tetragonal SrAcInO₄ in I4mm by DFT-PBEsol -> effective mass of electrons 0.31 m0
orthorhombic ordered NaLi₂P₀.₅Sb₀.₅ in Pmm2 by HISS+SOC -> effective mass of electrons 0.53 m0
monoclinic MgZn₅TeSSe₄ in Cm by DFT (LDA) -> effective mass of electrons 0.10 m0
monoclinic YNbS₄ in P2/c by DFT-r2SCAN -> effective mass of electrons 1.17 m0
trigonal ZrSnS₂Se₂ in P3̄m1 by DFT-HSE06 -> effective mass of electrons 0.42 m0
rhombohedral Mg₃Ga₂O₆ in R3m by AK13 -> effective mass of electrons 0.42 m0
trigonal Ge₃Ga₃Sb₃Se₂S in P31m by r²SCAN+D3(BJ)-ATM -> effective mass of electrons 0.20 m0
trigonal CdPbSeTe in P3m1 by LAK -> effective mass of electrons 0.27 m0
rhombohedral Pb₃Zn₂S₅ in R3m by optB88-vdW -> effective mass of electrons 0.22 m0
trigonal magnesium hexafluorostannate (MgSnF₆) in P312 by r²SCAN+D3(BJ) -> effective mass of electrons 0.62 m0
triclinic CaMg₃Bi₂N₆ in P1 by optB86b-vdW -> effective mass of electrons 0.17 m0
orthorhombic ordered Ba₀.₅Ca₀.₅F₂ in Cmc2₁ by DFT-PBEsol -> effective mass of electrons 0.62 m0
YNbO4 in Cmmm by SCAN+rVV10 -> effective mass of electrons 0.88 m0
In2Ga2S3Se in Cm by r²SCAN+D3(BJ) -> effective mass of electrons 0.19 m0
BiSb3Se4Te2 in Pm by r²SCAN+rVV10 -> effective mass of electrons 0.13 m0
rhombohedral Sr₃Lu₄O₉ in R3 by DFT-r2SCAN -> effective mass of electrons 0.42 m0